At the r²SCAN level, TaCoIr₂ in #123 shows a nearest-neighbour Co–Ir distance of 2.69 angstrom and a nearest-neighbour Ta–Ir distance of 2.69 angstrom. According to r²SCAN, K₂AcIrO₆ in #12 has a nearest-neighbour Ir–O distance of 1.89 angstrom, a nearest-neighbour Ac–O distance of 2.45 angstrom and a nearest-neighbour K–O distance of 2.88 angstrom.